{"compound": "Mn2Ir2Co2GaSi", "space_group": "P-4m2", "system": "+1.5% biaxial strain in the (001) plane, other dimensions held", "method": "DFT-PBEsol", "nearest-neighbor distance averaged over all atoms [angstrom]": 2.525, "smallest first-neighbour distance of manganese [angstrom]": 2.504, "maximum first-shell Mn–neighbour separation r_max [angstrom]": 2.588}
{"compound": "O2 Sc3 Sn1", "space_group": "P6_3/mmc", "system": "applied [0001]–[1-100] shear of +0.75%", "method": "DFT (r2SCAN)", "nearest-neighbor distance averaged over all atoms [angstrom]": 2.367, "smallest first-neighbour distance of tin [angstrom]": 2.997, "maximum first-shell Sn–neighbour separation r_max [angstrom]": 3.219}
{"compound": "MgScSi6", "space_group": "P4/mmm", "system": "on the lattice of MgScGa6", "method": "DFT (r2SCAN)", "nearest-neighbor distance averaged over all atoms [angstrom]": 2.804, "avg. NN distance at the Si site (12 neighbors) [angstrom]": 2.902}
{"compound": "Ba3 Mn2 O6 Sr1", "space_group": "C2", "system": "using the Ba3SrCu2O6 cell parameters", "method": "DFT (r2SCAN)", "nearest-neighbor distance averaged over all atoms [angstrom]": 2.174, "avg. NN distance at the Mn site (4 neighbors) [angstrom]": 1.993}
{"compound": "As1 Cs2 Mg4 Rb2 Sb3", "space_group": "I4mm", "system": "using the Cs2K2Mg4Sb3As cell parameters", "method": "hybrid DFT (HSE06)", "nearest-neighbor distance averaged over all atoms [angstrom]": 3.110, "avg. NN distance at the Rb site (8 neighbors) [angstrom]": 3.745}
{"compound": "Fe1 Ga1 Ir2 Pd1 Ti2 Zn1", "space_group": "I2_12_12_1", "system": "uniaxial ε_[100] = +2.4%, ε⊥ = 0", "method": "DFT-PBEsol", "nearest-neighbor distance averaged over all atoms [angstrom]": 2.598, "smallest first-neighbour distance of zinc [angstrom]": 2.609, "maximum first-shell Zn–neighbour separation r_max [angstrom]": 3.358}
{"compound": "tetragonal rutile vanadium dioxide", "system": "uniaxial ε_[110] = +3%, ε⊥ = 0", "method": "DFT (r2SCAN)", "nearest-neighbor distance averaged over all atoms [angstrom]": 1.918, "smallest first-neighbour distance of oxygen [angstrom]": 1.909, "maximum first-shell O–neighbour separation r_max [angstrom]": 2.004}
{"compound": "B2 Ga1 Ge1 Hf4", "space_group": "P-6m2", "system": "using the Hf4GaGeC2 cell parameters", "method": "DFT (r2SCAN)", "nearest-neighbor distance averaged over all atoms [angstrom]": 2.438, "avg. NN distance at the B site (6 neighbors) [angstrom]": 2.303}